DFT results

Crystal; System; Method; Remark; Result
amorphous multicomponent oxide with In, Ga and Zn cations in a mole ratio of 1:2:1; "O atom (bonded to 1 In, 1 Ga and 1 Zn; 2.92 Å from the defect) at an O vacancy (charge 0; the missing O was bonded to 1 In, 2 Ga and 1 Zn; nearest metals In at 1.4 Å, Ga at 1.8 Å, Zn at 2.5 Å, Ga at 2.5 Å and Ga at 3.5 Å)"; LAK on r²SCAN geometries; "such values missed their lab check; a learned potential made the glass"; ¹⁷O quadrupole coupling C_Q (eQV_zz/h) 4.03 MHz
amorphous In-Ga mixed oxide with a molar In-to-Ga ratio of 2:1; "O atom (bonded to 2 In and 1 Ga; 2.48 Å from the defect) at interstitial H (charge +1; as a hydroxyl; nearest metals Ga at 2.5 Å, Ga at 2.6 Å, In at 2.7 Å, In at 2.8 Å and In at 2.9 Å)"; HSE06 on r²SCAN geometries; "such values missed their lab check; a learned potential made the glass"; ¹⁷O quadrupole coupling C_Q (eQV_zz/h) 5.51 MHz
amorphous InGaZnO4; "O atom (bonded to 2 In and 1 Ga; 2.86 Å from the defect) at an O vacancy holding one H (charge +1; as H on metal; the missing O was bonded to 2 Ga and 1 Zn; nearest metals Ga at 1.8 Å, Zn at 2.0 Å, Ga at 2.8 Å, In at 2.9 Å and In at 3.4 Å)"; LAK on r²SCAN geometries; "such values missed their lab check; a learned potential made the glass; includes a lasting rearrangement of the glass"; ¹⁷O quadrupole coupling C_Q (eQV_zz/h) 4.85 MHz
amorphous In-Ga mixed oxide with a molar In-to-Ga ratio of 1:1; "O atom (of a hydroxyl; neighbours Ga at 1.98 Å (which has 5 O), Ga at 2.04 Å (5 O), In at 2.44 Å (5 O); H at 1.001 Å; 1.0 Å from the defect) at interstitial H (charge -1; as a hydroxyl; nearest metals Ga at 2.4 Å, Ga at 2.5 Å, Ga at 2.5 Å, Ga at 2.8 Å and In at 2.9 Å)"; HSE06 on r²SCAN geometries; "such values missed their lab check; a learned potential made the glass; it may ionize in a larger cell; metals trap two of the electrons, and in HSE06 such forms are almost never as stable as charge +1; includes a lasting rearrangement of the glass"; "¹⁷O quadrupole coupling C_Q (eQV_zz/h) -4.05 MHz; EFG asymmetry parameter η 0.12"
amorphous multicomponent oxide with In, Ga and Zn cations in a mole ratio of 3:1:2; O atom (bonded to 2 Ga and 1 Zn at 1.83 to 1.96 Å), defect-free quenched configuration #1; LAK on r²SCAN geometries; "such values missed their lab check; a learned potential made the glass"; ¹⁷O quadrupole coupling C_Q (eQV_zz/h) 5.01 MHz
amorphous multicomponent oxide with In, Ga and Zn cations in a mole ratio of 5:1:6; O atom (bonded to 1 Ga and 3 Zn at 1.88 to 2.18 Å), defect-free quenched configuration #1; r²SCAN with semicore states; "such values missed their lab check; a learned potential made the glass"; ¹⁷O quadrupole coupling C_Q (eQV_zz/h) -3.25 MHz
amorphous multicomponent oxide with In, Ga and Zn cations in a mole ratio of 5:1:3; "O atom (bonded to 3 In and 1 Zn; 3.06 Å from the defect) at interstitial H (charge +1; as a hydroxyl; nearest metals Zn at 2.4 Å, In at 2.7 Å, Ga at 2.8 Å, In at 2.8 Å and Zn at 3.0 Å)"; LAK on r²SCAN geometries; "such values missed their lab check; a learned potential made the glass"; ¹⁷O quadrupole coupling C_Q (eQV_zz/h) -2.24 MHz
amorphous In-Zn oxide (In:Zn = 1:5); "O atom (bonded to 3 In and 1 Zn; 3.80 Å from the defect) at interstitial H (charge +1; as a hydroxyl; nearest metals Zn at 2.4 Å, Zn at 2.5 Å, Zn at 2.6 Å, Zn at 2.6 Å and Zn at 2.7 Å)"; HSE06 on r²SCAN geometries; "such values missed their lab check; a learned potential made the glass; includes a lasting rearrangement of the glass; the sign means little, as η is near 1"; ¹⁷O quadrupole coupling C_Q (eQV_zz/h) -2.70 MHz
amorphous multicomponent oxide with In, Ga and Zn cations in a mole ratio of 4:2:3; "O atom (bonded to 1 In, 1 Ga and 1 Zn; 2.87 Å from the defect) at an O vacancy holding two H (charge +2; as one H on metal and a hydroxyl; the missing O was bonded to 1 In, 1 Ga and 2 Zn; nearest metals Ga at 1.8 Å, Zn at 2.1 Å, In at 2.5 Å, Zn at 2.9 Å and Zn at 3.5 Å)"; HSE06 on r²SCAN geometries; "such values missed their lab check; a learned potential made the glass"; ¹⁷O quadrupole coupling C_Q (eQV_zz/h) 6.08 MHz
amorphous In-Ga-Zn oxide (In:Ga:Zn = 1:3:2); O atom (bonded to 1 In and 2 Ga at 1.85 to 2.28 Å), defect-free, quenched sample 4; HSE06 on r²SCAN geometries; "such values missed their lab check; a learned potential made the glass"; ¹⁷O quadrupole coupling C_Q (eQV_zz/h) 5.39 MHz
amorphous multicomponent oxide with In, Ga and Zn cations in a mole ratio of 1:1:4; O atom (bonded to 1 In and 3 Zn at 1.92 to 2.19 Å) (the lower in coupling of 2 such), defect-free quenched configuration #3; LAK on r²SCAN geometries; "such values missed their lab check; a learned potential made the glass"; ¹⁷O quadrupole coupling C_Q (eQV_zz/h) 2.87 MHz
amorphous multicomponent oxide with In, Ga and Zn cations in a mole ratio of 1:4:1; "O atom (bonded to 4 Ga; 3.21 Å from the defect) at an O vacancy holding one H (charge -1; as H on metal; the missing O was bonded to 3 Ga; nearest metals Ga at 1.8 Å, Ga at 2.0 Å, Ga at 2.3 Å, In at 2.8 Å and Ga at 2.9 Å)"; HSE06 on r²SCAN geometries; "such values missed their lab check; a learned potential made the glass; metals trap two of the electrons, and in HSE06 such forms are almost never as stable as charge +1; includes a lasting rearrangement of the glass"; ¹⁷O quadrupole coupling C_Q (eQV_zz/h) -2.54 MHz
amorphous In2O3; "O atom (bonded to 3 In; 2.69 Å from the defect) at an O vacancy (charge 0; the missing O was bonded to 4 In; nearest metals In at 1.8 Å, In at 2.0 Å, In at 2.6 Å, In at 3.0 Å and In at 3.7 Å)"; HSE06 on r²SCAN geometries; "such values missed their lab check; a learned potential made the glass; it may ionize in a larger cell"; ¹⁷O quadrupole coupling C_Q (eQV_zz/h) 6.45 MHz
amorphous multicomponent oxide with In, Ga and Zn cations in a mole ratio of 4:1:1; O atom (bonded to 4 In at 2.13 to 2.47 Å), defect-free quenched configuration #4; r2SCAN meta-GGA; "such values missed their lab check; a learned potential made the glass"; "¹⁷O quadrupole coupling C_Q (eQV_zz/h) 1.78 MHz; EFG asymmetry parameter η 0.46"
amorphous multicomponent oxide with In, Ga and Zn cations in a mole ratio of 2:3:1; "O atom (bonded to 3 In; 3.29 Å from the defect) at an O vacancy holding one H (charge +1; as H on metal; the missing O was bonded to 2 In, 1 Ga and 1 Zn; nearest metals Ga at 1.8 Å, In at 2.1 Å, Zn at 2.5 Å, In at 2.5 Å and In at 3.6 Å)"; HSE06 on r²SCAN geometries; "such values missed their lab check; a learned potential made the glass"; ¹⁷O quadrupole coupling C_Q (eQV_zz/h) -5.02 MHz
amorphous In-Ga-Zn oxide (In:Ga:Zn = 2:2:1); "O atom (bonded to 2 In, 1 Ga and 1 Zn; to 1 In, 1 Ga and 1 Zn without the defect; 3.71 Å from the defect) at interstitial H (charge +1; as a hydroxyl; nearest metals Ga at 2.2 Å, Ga at 2.5 Å, Ga at 2.7 Å, In at 2.8 Å and Ga at 3.3 Å)"; HSE06 on r²SCAN geometries; "such values missed their lab check; a learned potential made the glass"; ¹⁷O quadrupole coupling C_Q (eQV_zz/h) -2.91 MHz
amorphous Ga-Zn oxide (Ga:Zn = 5:1); "O atom (bonded to 3 Ga; 3.04 Å from the defect) at an O vacancy holding one H (charge -1; as H on metal; the missing O was bonded to 3 Ga; nearest metals Ga at 1.5 Å, Ga at 1.7 Å, Ga at 2.1 Å, Ga at 3.2 Å and Ga at 3.4 Å)"; HSE06 on r²SCAN geometries; "such values missed their lab check; a learned potential made the glass; metals trap two of the electrons, and in HSE06 such forms are almost never as stable as charge +1"; ¹⁷O quadrupole coupling C_Q (eQV_zz/h) 4.84 MHz
amorphous In-Zn mixed oxide with a molar In-to-Zn ratio of 1:2; "O atom (bonded to 2 In and 2 Zn; 3.36 Å from the defect) at an O vacancy holding two H (charge +2; as one H on metal and a hydroxyl; the missing O was bonded to 2 In and 2 Zn; nearest metals Zn at 2.0 Å, In at 2.1 Å, In at 2.6 Å, Zn at 3.0 Å and Zn at 3.0 Å)"; r2SCAN meta-GGA; "such values missed their lab check; a learned potential made the glass"; "¹⁷O quadrupole coupling C_Q (eQV_zz/h) 2.44 MHz; EFG asymmetry parameter η 0.85"
amorphous Ga-Zn mixed oxide with a molar Ga-to-Zn ratio of 1:2; "O atom (bonded to 2 Ga and 1 Zn; 2.42 Å from the defect) at an O vacancy holding two H (charge 0; as two H on metals; the missing O was bonded to 1 Ga and 3 Zn; nearest metals Zn at 1.6 Å, Ga at 1.9 Å, Zn at 1.9 Å, Zn at 3.0 Å and Zn at 3.2 Å)"; r2SCAN meta-GGA; "such values missed their lab check; a learned potential made the glass"; "¹⁷O quadrupole coupling C_Q (eQV_zz/h) -4.59 MHz; EFG asymmetry parameter η 0.67"
amorphous In-Ga mixed oxide with a molar In-to-Ga ratio of 1:5; "O atom (bonded to 1 In and 2 Ga; 3.11 Å from the defect) at an O vacancy holding one H (charge +1; as H on metal; the missing O was bonded to 1 In and 2 Ga; nearest metals Ga at 1.8 Å, In at 2.2 Å, Ga at 2.3 Å, Ga at 3.4 Å and Ga at 3.7 Å)"; LAK on r²SCAN geometries; "such values missed their lab check; a learned potential made the glass"; ¹⁷O quadrupole coupling C_Q (eQV_zz/h) 4.32 MHz
amorphous multicomponent oxide with In, Ga and Zn cations in a mole ratio of 1:3:6; "O atom (of a hydroxyl; neighbours Zn at 2.03 Å (which has 4 O), Zn at 2.11 Å (5 O), In at 2.28 Å (5 O); H at 1.002 Å; 1.0 Å from the defect) at interstitial H (charge +1; as a hydroxyl; nearest metals Zn at 2.4 Å, Zn at 2.5 Å, Zn at 2.7 Å, Ga at 2.9 Å and In at 2.9 Å)"; r2SCAN meta-GGA; "such values missed their lab check; a learned potential made the glass"; "¹⁷O quadrupole coupling C_Q (eQV_zz/h) -3.77 MHz; EFG asymmetry parameter η 0.27"
amorphous In-Zn mixed oxide with a molar In-to-Zn ratio of 2:1; "O atom (bonded to 3 In; 3.55 Å from the defect) at an O vacancy holding one H (charge +1; as H on metal; the missing O was bonded to 3 In; nearest metals In at 1.8 Å, In at 2.1 Å, In at 3.5 Å, In at 3.6 Å and In at 3.6 Å)"; LAK on r²SCAN geometries; "such values missed their lab check; a learned potential made the glass; includes a lasting rearrangement of the glass; the sign means little, as η is near 1"; ¹⁷O quadrupole coupling C_Q (eQV_zz/h) -4.46 MHz
amorphous In-Ga mixed oxide with a molar In-to-Ga ratio of 1:2; "O atom (bonded to 1 In and 2 Ga; 2.76 Å from the defect) at interstitial H (charge +1; as a hydroxyl; nearest metals Ga at 2.4 Å, In at 2.5 Å, Ga at 2.6 Å, In at 2.7 Å and Ga at 2.8 Å)"; LAK on r²SCAN geometries; "such values missed their lab check; a learned potential made the glass"; ¹⁷O quadrupole coupling C_Q (eQV_zz/h) 3.76 MHz
amorphous multicomponent oxide with In, Ga and Zn cations in a mole ratio of 3:1:1; "O atom (bonded to 2 Ga and 1 Zn; 3.98 Å from the defect) at interstitial H (charge +1; as a hydroxyl; nearest metals In at 2.4 Å, In at 2.5 Å, In at 2.6 Å, Ga at 3.1 Å and In at 3.1 Å)"; r2SCAN meta-GGA; "such values missed their lab check; a learned potential made the glass"; "¹⁷O quadrupole coupling C_Q (eQV_zz/h) 4.79 MHz; EFG asymmetry parameter η 0.64"
amorphous multicomponent oxide with In, Ga and Zn cations in a mole ratio of 2:1:2; "O atom (bonded to 2 In and 1 Zn; 3.93 Å from the defect) at interstitial H (charge -1; as a hydroxyl; nearest metals Zn at 2.4 Å, In at 2.5 Å, Zn at 2.7 Å, Zn at 2.7 Å and In at 2.9 Å)"; HSE06 on r²SCAN geometries; "such values missed their lab check; a learned potential made the glass; metals trap two of the electrons, and in HSE06 such forms are almost never as stable as charge +1; includes a lasting rearrangement of the glass"; ¹⁷O quadrupole coupling C_Q (eQV_zz/h) 6.58 MHz
amorphous In-Ga oxide (In:Ga = 3:1); O atom (bonded to 4 In at 2.18 to 2.31 Å) (the lower in coupling of 2 such), defect-free, quenched sample 2; LAK on r²SCAN geometries; "such values missed their lab check; a learned potential made the glass"; ¹⁷O quadrupole coupling C_Q (eQV_zz/h) -2.57 MHz
amorphous In-Zn mixed oxide with a molar In-to-Zn ratio of 1:3; "O atom (bonded to 1 In and 3 Zn; 3.06 Å from the defect) at interstitial H (charge +1; as a hydroxyl; nearest metals Zn at 2.4 Å, Zn at 2.4 Å, Zn at 2.5 Å, Zn at 2.9 Å and Zn at 2.9 Å)"; HSE06 on r²SCAN geometries; "such values missed their lab check; a learned potential made the glass"; ¹⁷O quadrupole coupling C_Q (eQV_zz/h) 1.18 MHz
amorphous Ga2O3; "O atom (bonded to 3 Ga; 3.93 Å from the defect) at interstitial H (charge -1; as a hydroxyl; nearest metals Ga at 2.4 Å, Ga at 2.4 Å, Ga at 2.8 Å, Ga at 3.0 Å and Ga at 3.3 Å)"; LAK on r²SCAN geometries; "such values missed their lab check; a learned potential made the glass; metals trap two of the electrons, and in HSE06 such forms are almost never as stable as charge +1; includes a lasting rearrangement of the glass"; ¹⁷O quadrupole coupling C_Q (eQV_zz/h) 6.35 MHz
amorphous Ga-Zn oxide (Ga:Zn = 1:5); O atom (bonded to 1 Ga and 3 Zn at 1.83 to 2.06 Å), defect-free, quenched sample 2; r2SCAN meta-GGA; "such values missed their lab check; a learned potential made the glass"; "¹⁷O quadrupole coupling C_Q (eQV_zz/h) -2.74 MHz; EFG asymmetry parameter η 0.61"
amorphous In-Ga-Zn oxide (In:Ga:Zn = 2:1:3); "O atom (bonded to 1 In and 2 Zn; to 2 In and 2 Zn without the defect; 3.11 Å from the defect) at an O vacancy holding two H (charge +2; as one H on metal and a hydroxyl; the missing O was bonded to 1 In and 3 Zn; nearest metals Zn at 1.7 Å, Zn at 2.2 Å, Zn at 2.2 Å, In at 2.5 Å and Zn at 3.0 Å)"; r2SCAN meta-GGA; "such values missed their lab check; a learned potential made the glass"; "¹⁷O quadrupole coupling C_Q (eQV_zz/h) -3.70 MHz; EFG asymmetry parameter η 0.85"